First-principles data

Ni at the Σ13 (320)[001] symmetric tilt grain boundary in fcc Cu, substituting for Cu, 4.34 solute atoms per nm² by PBEsol + Landauer transport (remark: the same calculation in r2SCAN missed its lab check on pure metals' clean boundaries; the solute hardly binds there; the solute's site lies off the boundary plane; may not be converged) → specific resistance added to the clean boundary's 0.071 fΩ m², specific resistance 0.186 fΩ m², mean electron reflection probability 17.9 %, Landauer conductance per area 0.9578 ×10¹⁵ S/m²
interstitial C at the asymmetric 35.4° grain boundary (1 -4 1)/(-11 -4 5) (Σ27) in fcc Ir, site ranked 134 of 148 from the most stable by a learned potential, 1.06 solute atoms per nm² by PBEsol+SOC + Landauer transport (remark: the same calculation in r2SCAN missed its lab check on pure metals' clean boundaries) → specific resistance added to the clean boundary's 0.019 fΩ m², specific resistance 0.667 fΩ m², mean electron reflection probability (incident from the (1 -4 1) grain) 56.5 %, mean electron reflection probability (incident from the (-11 -4 5) grain) 56.2 %, Landauer conductance per area 0.8439 ×10¹⁵ S/m²
Si at the Σ17 (530)[001] symmetric tilt grain boundary in bcc W, interstitial, 1.14 solute atoms per nm² by LAK + Landauer transport (remark: the same calculation in r2SCAN missed its lab check on pure metals' clean boundaries; may not be converged) → specific resistance added to the clean boundary's -0.12 fΩ m², specific resistance 1.65 fΩ m², mean electron reflection probability 54.8 %, Landauer conductance per area 0.3325 ×10¹⁵ S/m²
Ta at the Σ9 (114)[1-10] symmetric tilt grain boundary in fcc Rh, substituting for Rh, 0.82 solute atoms per nm² by PBEsol + Landauer transport (remark: the same calculation in r2SCAN missed its lab check on pure metals' clean boundaries; may not be converged) → specific resistance added to the clean boundary's 0.040 fΩ m², specific resistance 0.459 fΩ m², mean electron reflection probability 52.0 %, Landauer conductance per area 1.132 ×10¹⁵ S/m²
Sn replacing Al at the (211) twin in θ-phase CuAl₂, solute concentration per unit boundary area: 2.71 nm⁻² by LAK + Landauer transport (remark: the same calculation in r2SCAN missed its lab check on pure metals' clean boundaries; may include another fault beside the boundary; may not be converged) → specific resistance added to the clean boundary's 0.022 fΩ m², specific resistance 0.970 fΩ m², mean electron reflection probability 47.5 %, Landauer conductance per area 0.4897 ×10¹⁵ S/m²
Ru at the Σ7 (321) symmetric tilt boundary with a [-111] tilt axis in bcc molybdenum, substituted for Mo, areal solute concentration 5.38 atoms/nm² by LAK + Landauer transport (remark: the same calculation in r2SCAN missed its lab check on pure metals' clean boundaries; the solute changed the boundary's structure; may not be converged) → specific resistance added to the clean boundary's 0.13 fΩ m², specific resistance 0.932 fΩ m², mean electron reflection probability 51.7 %, Landauer conductance per area 0.5543 ×10¹⁵ S/m²
Σ5 (210)[001] symmetric tilt GB in CsCl-type RuAl with Ti on Al sites, solute concentration per unit boundary area: 2.51 nm⁻² by PBEsol + Landauer transport (remark: the same calculation in r2SCAN missed its lab check on pure metals' clean boundaries; the solute hardly binds there; the solute's site lies off the boundary plane; may not be converged) → specific resistance added to the clean boundary's 0.080 fΩ m², specific resistance 1.78 fΩ m², mean electron reflection probability 70.5 %, Landauer conductance per area 0.3956 ×10¹⁵ S/m²
Mo substituting for Ni at the (011) twin boundary in MnP-type NiSi, 3.01 solute atoms per nm² by r2SCAN + Landauer transport (remark: this method missed its lab check on pure metals' clean boundaries; may not be converged) → specific resistance added to the clean boundary's 0.52 fΩ m², specific resistance 2.36 fΩ m², mean electron reflection probability 57.1 %, Landauer conductance per area 0.2420 ×10¹⁵ S/m²
fluorite CoSi₂ Σ3 (112)[1-10] symmetric tilt grain boundary with Ti replacing Si, solute concentration per unit boundary area: 0.96 nm⁻² by LAK + Landauer transport (remark: the same calculation in r2SCAN missed its lab check on pure metals' clean boundaries; may not be converged) → specific resistance added to the clean boundary's 0.18 fΩ m², specific resistance 1.98 fΩ m², mean electron reflection probability 61.5 %, Landauer conductance per area 0.3105 ×10¹⁵ S/m²
Mg substituting for Ni at the Σ3 (111)[1-10] symmetric tilt grain boundary in CsCl-type NiAl, 3.52 solute atoms per nm² by r2SCAN + Landauer transport (remark: this method missed its lab check on pure metals' clean boundaries; the solute changed the boundary's structure; may not be converged) → specific resistance added to the clean boundary's 0.198 fΩ m², specific resistance 0.897 fΩ m², mean electron reflection probability 49.2 %, Landauer conductance per area 0.5488 ×10¹⁵ S/m²
Zn at the Σ7 (0001) twist grain boundary in hcp Ru, substituting for Ru, 0.75 solute atoms per nm² by r2SCAN + Landauer transport (remark: this method missed its lab check on pure metals' clean boundaries; may not be converged) → specific resistance added to the clean boundary's 0.047 fΩ m², specific resistance 0.674 fΩ m², mean electron reflection probability 53.2 %, Landauer conductance per area 0.7890 ×10¹⁵ S/m²
substitutional Ru on Si sites at the (113) twin boundary in C54 TiSi₂, 2.79 solute atoms nm⁻², cell setting with a shortest and c longest by PBEsol + Landauer transport (remark: the same calculation in r2SCAN missed its lab check on pure metals' clean boundaries; the solute changed the boundary's structure; may not be converged) → specific resistance added to the clean boundary's 0.030 fΩ m², specific resistance 1.69 fΩ m², mean electron reflection probability 50.3 %, Landauer conductance per area 0.2980 ×10¹⁵ S/m²
Ni solute at the fcc Al Σ3 (112)[1-10] STGB, interstitially segregated, 1.28 solute atoms per square nanometre by PBEsol + Landauer transport (remark: the same calculation in r2SCAN missed its lab check on pure metals' clean boundaries; the solute changed the boundary's structure; may not be converged) → specific resistance added to the clean boundary's 0.071 fΩ m², specific resistance 0.366 fΩ m², mean electron reflection probability 35.4 %, Landauer conductance per area 0.9650 ×10¹⁵ S/m²